Simulation summary

We ran DFT-PBE on Zn2HfZrO6 (Fm-3m, #225) and found that its calculated bandgap energy is 0.00 eV. We ran DFT-PBE on PbOS (P4/nmm, #129) (on the lattice of MoOS) and found that its calculated bandgap energy is 0.00 eV.